DFT results

PBEsol run on rhombohedral Sc4Pd3In intermetallic (R-3m, rhombohedral) finished: lowest optical phonon frequency at Γ (imaginary shown as negative) = 14.24 cm^-1
SevenNet-0 (machine-learned potential) run on trigonal barium manganese oxide (BaMnO3) (P-3m1, trigonal) (remark: not the ground state) finished: lowest optical phonon frequency at Γ (imaginary shown as negative) = 60.22 cm^-1
PBEsol run on hexagonal potassium barium antimonide (KBaSb) (P-62m, hexagonal) finished: lowest optical phonon frequency at Γ (imaginary shown as negative) = 47.69 cm^-1
PET-OMat-S (machine-learned potential) run on hexagonal Mo2Co3Al intermetallic (P6_3/mmc, hexagonal) finished: lowest optical phonon frequency at Γ (imaginary shown as negative) = 67.09 cm^-1
PBEsol run on CuGa2PS2 (I-4m2) finished: lowest optical phonon frequency at Γ (imaginary shown as negative) = 76.88 cm^-1
PET-MAD-S 1.6 (machine-learned potential) run on Sr2IrPtGa4 (Amm2) finished: lowest optical phonon frequency at Γ (imaginary shown as negative) = 61.23 cm^-1
PBEsol run on WMoS3Se, 2D sheet, +2% uniaxial strain in its plane, at right angles to a shortest lattice vector finished: lowest optical phonon frequency at Γ (imaginary shown as negative) = 122.3 cm^-1
r2SCAN run on AuCoS2 (P2/c) finished: lowest optical phonon frequency at Γ (imaginary shown as negative) = 56.35 cm^-1
PBEsol run on Ba4SiGe3 (Cm) finished: lowest optical phonon frequency at Γ (imaginary shown as negative) = 70.61 cm^-1
rVV10 run on triclinic PdS2Br6 (P-1, triclinic) finished: lowest optical phonon frequency at Γ (imaginary shown as negative) = 47.10 cm^-1
MACE-MPA-0 (machine-learned potential) run on CuIn2PtO6 (R3) finished: lowest optical phonon frequency at Γ (imaginary shown as negative) = 96.59 cm^-1
MACE-MPA-0 (machine-learned potential) run on orthorhombic Sr4Ni5Pd3Sn2Ge6 (Fmm2, orthorhombic) finished: lowest optical phonon frequency at Γ (imaginary shown as negative) = 51.53 cm^-1
PBEsol run on LiVRhTl (F-43m) finished: lowest optical phonon frequency at Γ (imaginary shown as negative) = 166.4 cm^-1, n_e − n_o = 0.000
r2SCAN+D3(BJ) run on monoclinic C8H8Br4 (P2_1/c, monoclinic), at 2 GPa finished: lowest optical phonon frequency at Γ (imaginary shown as negative) = 39.32 cm^-1
r2SCAN run on C40 CrSi2, +1% uniaxial strain along [0001], other dimensions held finished: lowest optical phonon frequency at Γ (imaginary shown as negative) = 209.7 cm^-1
PET-MAD-S 1.6 (machine-learned potential) run on trigonal indium gallium tungsten oxide (InGaWO6) (P-31c, trigonal) finished: lowest optical phonon frequency at Γ (imaginary shown as negative) = 70.35 cm^-1